crystal; symmetry; system; theory; remark; result
tetragonal intermetallic HfZr4Ag(110) slab; P4/mmm, tetragonal; d_slab = 4.4 Å; DFT-HSE06; doubtful: it includes the strain energy of another functional's geometry; γ_surf 1.47 J/m2
Zr4RhGa; I422; neutral Rh-on-Zr antisite, 24-atom cell, from the pure elements; DFT-r2SCAN; -; energy of formation -0.07 eV